DFT results

trigonal SrGe₂(022̄1) by r²SCAN → surface energy σ 0.70 J m-2
TlSeS(100) (#5) by r2SCAN+rVV10 (remark: perhaps lowered by a distortion) → surface energy σ 0.23 J m-2
Nb₂Ba₄O₉(112̄2) (#189) by r²SCAN (remark: may be polar) → surface energy σ 0.71 J m-2
GaBe₂CuSe₄(111) (#121) by r2SCAN+rVV10 (remark: may be polar) → surface energy σ 0.83 J m-2